[DFT (PBEsol)] BaMnAs2 in I4/mmm, at 1.5 GPa: lattice constant a = 3.956 Å, lattice constant c = 23.23 Å, density = 6.251 g/cm³, mean distance to the nearest neighbour = 2.739 Å, mean distance from the Ba site to its 8 nearest neighbours = 3.289 Å